{"formula": "HF on 1 ML OH-capped 4H-SiC(0001) (one OH atop each top Si)", "case": "coverage 1.02 per nm², intact", "xc": "CCSD(T)-corrected RPA+rSE//r2SCAN+rVV10", "remark": "not checked against measurements; an idealized termination", "E_slab+ads − E_slab − E_ads,free [eV]": -0.40}
{"formula": "hydroxylated α-Al2O3(0001), with 15.3 bridging OH per nm²", "case": "band of the Al-O stretch of OH bonded to two Al and Hf (mixed with the motion of the slab's own bonds; bend of OH bonded to two Al; the lower in wavenumber of 2 such; one mode per cell) at the reacting site after the step O-H* + O-HfCl3* → (O)2HfCl2* + HCl (earlier: HfCl4 binds at O-H and loses Cl as HCl), 1.4 nm² cell", "xc": "PBEsol", "remark": "not checked against measurements; the product may have lower forms; less sure, as it couples to atoms that were held; rough, from few k-points", "in-plane infrared intensity Ix + Iy per cell [km/mol]": 20}
{"formula": "a-SiCN:H (39 at.% H, Si₃₆N₂₂C₂₈H₅₄)", "case": "reaction Si-N + H2S → Si-SH + H-N of one molecule with one Si-N bond, at one 1.71 Å bond picked for a low transition state, with the attacked Si bonded to 4 N, and the leaving N to 1 H and 2 Si at angles of 112° and 127° to the bond", "xc": "rev-vdW-DF2 on r2SCAN+rVV10 geometries", "remark": "the same calculation in r2SCAN+rVV10 missed its lab check on reaction energies; the glass is a bond-switching model; the attacked bond doesn't fully break; the product is barely a minimum", "ΔrE relative to the infinitely separated molecule and glass, negative if exoergic [eV]": 0.17}
{"formula": "(0001) surface of β-Si₃N₄ with NH₂ and NH coverages of 6.0 and 6.0 nm⁻²", "case": "surface N atom (bonded to 2 H and Si, and to Al of the adsorbate; donating an H bond to N; level with the adsorbate-free surface's top heavy atom; one of 2 alike) beside the adsorbed product of the step N-H* + AlMe2Cl → N-AlMeCl* + CH4, coverage 0.67 per nm²", "xc": "HSE06 ΔSCF on r2SCAN+rVV10 geometries", "remark": "its lab check passed, but had no case like this; the product may have lower forms", "EB(N 1s) (adsorbate-free surface E_vac = 0, calibrated to one experimental line) [eV]": 402.81, "N 1s core-level shift with respect to the substrate line [eV]": 2.38}
{"formula": "the gas-phase dissociation Si(NMe2)3(OH)⁺ → Si(NMe2)3⁺ + OH", "xc": "ωB97M-V//ωB97X-D3(BJ)", "remark": "not checked against measurements", "dissociation energy at 0 K [eV]": 3.24}
{"formula": "Et2O adsorbed on bare Cu(111)", "case": "coverage 1.14 per nm², intact", "xc": "r2SCAN+rVV10", "minimum O-Cu distance between adsorbate O and surface Cu [Å]": 2.16, "largest change in C-O bond length on adsorption [Å]": 0.024}
{"formula": "F on O's site in amorphous In-Ga oxide (In:Ga = 1:1)", "case": "at an O site originally bonded to Ga at 1.82 Å, Ga at 2.01 Å, In at 2.16 Å, In at 2.20 Å, Fermi level at the conduction band minimum, against ½F2 and ½O2", "xc": "HSE06", "remark": "a learned potential made the glass; not checked against measurements; one site in one model", "ΔEf (charge +1) [eV]": -0.88, "ΔEf (charge -1) [eV]": 1.15}
{"formula": "Ge-terminated Si(001)-(2×1), clean apart from the reaction site, with Ge as the top atomic layer", "case": "reaction GeH2* → GeH* + H* (decomposition of an adsorbed fragment; the group's H moves to a surface Ge atom that is bonded to its site) bridging neighbouring atoms of two dimers in one row (Ge and Ge), 2.36 nm² cell", "xc": "transition-state theory on r2SCAN+rVV10", "remark": "this method missed its lab check on barriers; a lower path may exist; the reference surface relaxed to a lower form", "log k (base 10, s⁻¹), 400 °C": 6.0, "log k (base 10, s⁻¹), 600 °C": 7.7, "log k (base 10, s⁻¹), 800 °C": 8.7, "log k (base 10, s⁻¹), 1000 °C": 9.4}
{"formula": "oxidative addition reaction RhCl(PF₃) + SiH₂Cl₂ → Rh(SiH₂Cl)Cl₂(PF₃) in the gas phase", "xc": "CCSD(T)//ωB97X-D3(BJ)", "remark": "the same calculation in ωB97M-V missed its lab check on transition metals' reaction enthalpies", "molar reaction enthalpy ΔrH at T = 298 K [kJ/mol]": -118.5}
{"formula": "ZrO₂:Sb (Pca2₁, 12.5% cation-site substitution, 3.12% of O sites vacant for charge balance)", "case": "stress-free, one quasi-random Zr28Sb4O62 cell, single domain, axis 1 the long one and 3 along the polarization as counted from fluorite", "xc": "HSE06", "remark": "not checked against measurements", "e31 [C/m2]": -2.06, "e32 [C/m2]": -3.31, "e15 [C/m2]": -0.38, "e24 [C/m2]": 0.31}
{"formula": "free-standing Hf₀.₅Zr₀.₅O₂ slab (parent phase: monoclinic P21/c, orientation: (100), cation layers: 6)", "case": "Hf and Zr in alternate planes, at +3% biaxial strain, bare", "xc": "r2SCAN+rVV10", "remark": "this method missed its lab check", "interlayer relaxation between cation layers 1 and 2 relative to the bulk (numbered from the surface, averaged over both faces) [%]": -2.3, "interlayer relaxation between cation layers 2 and 3 relative to the bulk (numbered from the surface, averaged over both faces) [%]": 0.2, "interlayer relaxation between cation layers 3 and 4 relative to the bulk (numbered from the surface, averaged over both faces) [%]": -0.3}
{"formula": "F on O's site in amorphous In-Ga-Zn oxide (In:Ga:Zn = 2:2:1)", "case": "at an O site originally bonded to Zn at 1.98 Å, Zn at 1.99 Å, In at 2.13 Å, In at 2.33 Å, Fermi level at the conduction band minimum, against ½F2 and ½O2", "xc": "r2SCAN", "remark": "a learned potential made the glass; not checked against measurements; one site in one model", "ΔEf (charge +1) [eV]": -1.20}
{"formula": "one Re atom on free-standing monolayer h-BN with a six-atom hole (one ring)", "case": "where it lands, in a periodic sheet of 66 atoms", "xc": "r2SCAN+rVV10", "HOMO energy relative to the vacuum level on the atom's side [eV]": -5.16, "LUMO energy relative to the vacuum level on the atom's side [eV]": -3.63}
{"formula": "pair of neutral Ru and Bi atoms in vacuum", "case": "lowest electronic state found, head-on collision, by centre-of-mass energy", "xc": "scalar-relativistic MP2", "remark": "not checked against measurements", "r_min(E = 300 eV) [Å]": 1.009}
{"formula": "bare buckled-dimer Si(100)-p(2×2) vs a-Al₂O₃ (7.2 OH/nm²)", "case": "initial uptake of Si2H6 with no inhibitor, precursor at 10 Pa", "xc": "transition-state theory on HSE06-D3(BJ)//r2SCAN+rVV10 (no better than guessing on published processes)", "remark": "r2SCAN+rVV10 missed its lab check on sticking probabilities; first steps on ideal surfaces, not a film's selectivity; one patch of a glass that a learned potential made; the limits are for a further step that takes 1 s or no time; the slab has a lower form; this approach missed its lab check on selectivity", "lower limit of log₁₀[r_uptake(bare Si)/r_uptake(Al₂O₃)] at 500 °C": 3.6, "lower limit of log₁₀[r_uptake(bare Si)/r_uptake(Al₂O₃)] at 600 °C": 2.6, "upper-bound log10 relative uptake rate on clean, unpassivated Si with respect to Al₂O₃ at 500 °C": 5.0, "upper-bound log10 relative uptake rate on clean, unpassivated Si with respect to Al₂O₃ at 600 °C": 4.5}
{"formula": "(0001) slab in vacuum with 6 cation layers cleaved from bulk wurtzite ZnO (space group P6_3mc)", "case": "2×2 cell, with 2 × (Cl⁻ added on the positive face and H⁺ added on the negative face) per 36 Å² cell", "xc": "r2SCAN+rVV10", "remark": "not checked against measurements; sensitive to the arrangement of H; the k-mesh can miss a band edge", "ionization potential (IP) on the positive-polarization side [eV]": 7.16, "IP on the negative side of the polarization [eV]": 4.73, "electron affinity (EA) on the face with positive polarisation charge [eV]": 5.82, "EA of the negatively polarized surface [eV]": 3.39, "calculated energy gap (counting any surface states) [eV]": 1.34}
{"formula": "Si", "sg": "Fd-3m", "case": "cleavage through a sheet of Be on Si sites in the (111) plane, 1.95 Be per nm² or 1 per 4 primitive cells of the plane, neutral cell, cut between atomic planes 2.36 Å apart", "xc": "r2SCAN+rVV10 on r2SCAN geometries", "remark": "not checked against measurements", "change in rigid work of separation per Be atom relative to the pure crystal [eV]": -1.00, "maximum traction under rigid separation (estimated at the r2SCAN peak-traction opening) [GPa]": 21.1, "peak traction change Δσ_max/σ_max,0 relative to the pure crystal (estimated at the r²SCAN peak opening) [%]": -7.3}
{"formula": "BO* → B* + O* on W(110)", "xc": "RPBE//rev-vdW-DF2", "ETS − EIS, with the adsorbed reactant as initial state [eV]": 1.09}
{"formula": "NH₂- and H-covered GaN(101̄0), each outermost Ga bearing one NH₂ and each outermost N one H", "case": "reaction N-H* + N-GaMe2* → (N)2GaMe* + CH4 (later ligand exchange; following N-H* + GaMe3 → N-GaMe2* + CH4; the grafted Ga is bonded to one N and one NH2 of the surface), 0.99 nm² cell", "xc": "transition-state theory on RPBE//r2SCAN+rVV10", "remark": "r2SCAN+rVV10 missed its lab check on barriers; a lower path may exist", "log k (base 10, s⁻¹), 100 °C": -9.2, "log k (base 10, s⁻¹), 200 °C": -4.6, "log k (base 10, s⁻¹), 300 °C": -1.6, "log k (base 10, s⁻¹), 400 °C": 0.5}
{"formula": "the reaction PF* → F* + P* on Si-terminated Mo3Si(110)", "xc": "r2SCAN+rVV10//rev-vdW-DF2", "remark": "not checked against measurements", "reaction energy relative to isolated adsorbed species, without coadsorbate interactions [eV]": -1.39}
{"formula": "amorphous InGaZnO4", "case": "24 Zn atoms, defect-free, quenched sample 3", "xc": "HSE06 on r2SCAN geometries", "remark": "such values missed their lab check; a learned potential made the glass", "mean absolute ⁶⁷Zn quadrupolar coupling constant C_Q over all sites [MHz]": 22.5, "magnitude of the ⁶⁷Zn quadrupole coupling constant C_Q averaged over the 14 atoms with 4 O nearest neighbors [MHz]": 20.3, "magnitude of the ⁶⁷Zn quadrupole coupling constant C_Q averaged over the 9 atoms with 5 O nearest neighbors [MHz]": 22.5}
{"formula": "Y-doped wurtzite AlN with Y on 16.7% of cation sites", "case": "stress-free, one quasi-random Al40Y8N48 cell, lowest unconstrained path found for polarization reversal in 48 formula units", "xc": "PBEsol", "remark": "not checked against measurements", "ΔEsw (switching barrier) [meV per formula unit]": 60.8}
{"formula": "normal As–As bond in the vicinity of the In₀.₅Ga₀.₅As(001)/Al₂O₃ interface (In₀.₅Ga₀.₅As with As termination)", "case": "1.2 Å into the In0.5Ga0.5As from interface 2, the lower As-terminated (001) face of In0.5Ga0.5As against Al2O3, total charge 0, reaction: As-As + H2O → As-OH + H-As", "xc": "r2SCAN", "remark": "one path at one site in one model; an end point may not be fully relaxed; a doubtful saddle; no saddle lies above both ends; more than one step, with one saddle converged; not checked against measurements", "relative energy of the transition state (zero: separated neutral site and H₂O gas molecule) [eV]": 0.37}
{"formula": "amorphous Ga2O3", "case": "Ga atom (bonded to 5 O; 2.99 Å from the defect) at an O vacancy holding one H (charge -1; as H on metal; the missing O was bonded to 3 Ga; nearest metals Ga at 1.3 Å, Ga at 1.6 Å, Ga at 2.6 Å, Ga at 3.5 Å and Ga at 3.5 Å)", "xc": "r2SCAN", "remark": "not checked against measurements; a learned potential made the glass; metals trap two of the electrons, and in HSE06 such forms are almost never as stable as charge +1; without the cell's charged background, about 0.2 eV higher per unit of positive charge; with the core hole its sign may differ", "initial-state Ga 1s core-level shift (CLS) from the mean Ga binding energy in the defect-free film [eV]": 0.65, "initial-state Ga 1s core-level shift (CLS) from the same atom's binding energy in the pristine structure [eV]": 0.46}